{"formula": "CuSiBO4", "sg": "#82", "xc": "DFT-HSE06", "calculated energy band gap [eV]": 3.58}